1. surface reaction SiHI₃_ads → SiI₃_ads + H_ads on NiSi(010) terminated by both Ni and Si atoms (axis convention b < a < c): harmonic transition-state theory on rev-vdW-DF2 (remark: this method missed its lab check on barriers; an adsorbate has partly split; no saddle was found on the path; a reactant or product has no intact minimum) log10 of the reverse rate constant in s⁻¹ at 300 °C, per site at unit coverages 9.7
2. α-quartz silicon(IV) oxide, hafnium–potassium complex (Hf_{Si}–Kᵢ), charge +1: r2SCAN meta-GGA Bader charge of one O atom 3.2 Å from the defect center -1.43 e, avg. Bader charge (2 Si sites, 3.7 Å from defect center) 3.23 e, Bader charge of one O atom 3.7 Å from the defect center -1.43 e, Bader charge of one O atom 4.2 Å from the defect center -1.62 e, Bader charge of one Si atom 4.3 Å from the defect center 3.23 e, Bader charge of one O atom 4.4 Å from the defect center -1.62 e
3. Al(CH3)2 adsorbed on Al-terminated γ-TiAl(110) precovered with 17.5 Al per nm², 1.37 nm² cell: r2SCAN+rVV10//rev-vdW-DF2 (remark: the same calculation in rev-vdW-DF2 missed its lab check on clean surfaces; an adsorbed state may be short-lived; the slab's lower magnetic state isn't used) formation energy relative to Al(s), CH₄(g) and H₂(g) 0.92 eV, E_ads − E_ads(clean surface), positive if weaker 0.34 eV
4. sub-surface interstitial H below Co(0001) in its ferromagnetic state, the most weakly bound atom of an adsorbed layer of 14.7 H atoms/nm² (7 per cell), with the others left on the surface, most stable site 2.15 to 4.3 Å deep: r2SCAN+rVV10 on rescaled rev-vdW-DF2 geometries (remark: the same calculation in rev-vdW-DF2 missed its lab check on pure metals) E_rel with respect to H_ads 0.53 eV
5. Si dangling bond back-bonded to three C atoms near the Al₂O₃/4H-SiC(0001) interface, 0.8 Å into the 4H-SiC from interface 1, the Si face, (0001), of 4H-SiC against Al2O3, total charge 0, reaction: Si• + NH3 → Si-NH2 + H: r2SCAN+rVV10 (remark: one path at one site in one model; an end point may not be fully relaxed; the path dips below its start; not checked against measurements) reaction energy -0.62 eV
6. cleavage of hydrogen from surface-bound CH₂CHCCH, with CH₂CHCC and H both staying adsorbed, on Ni₂Al₃(101̄1) terminated by aluminum: harmonic transition-state theory on rev-vdW-DF2 (remark: this method missed its lab check on barriers) decadic logarithm of the forward rate coefficient in s⁻¹ at 200 °C -1.9, decadic logarithm of the forward rate coefficient in s⁻¹ at 300 °C 0.8, decadic logarithm of the forward rate coefficient in s⁻¹ at 400 °C 2.7, log10 of the reverse rate constant in s⁻¹ at 300 °C, per site at unit coverages 3.1, log10 of the reaction probability per incident gas molecule at 300 °C 0.0
7. bare θ-TaN(0001), ending in Ta, surface Ta atom (bonded to 3 N, and to Cl of the adsorbate; level with the adsorbate-free surface's top heavy atom; one of 2 alike) beside reacted SiMe3Cl (split into C2H6Si (on Ta), CH3 (on Ta) and Cl (on Ta)), coverage 1.12 per nm²: r2SCAN on r2SCAN+rVV10 geometries (remark: the surface is metastable, as it has a lower form; other products may be lower) ground-state partial charge on Ta from Bader analysis 0.97 e, Bader atomic charge q(Ta) in the core-hole final state, hole charge counted 0.35 e
8. W(CH₃)₅Cl + HCl → W(CH₃)₄Cl₂ + CH₄ TS (protolysis, gas phase), singlet path: ωB97X-D3(BJ) absolute frequency of the imaginary mode 419 cm^-1, sum of Hirshfeld atomic charges Σq over the fragment from reactant 1 -0.04 e